First-principles data

Compound & Case & Theory & Remark & CTL (+1/0) referenced to the valence band edge, cell volume changed hydrostatically by +1.5% [eV] \\
\hline
sphalerite (SZn) & Zn-site Ag, ground-state configuration in each charge state & HSE06 & not checked against measurements & 0.021 \\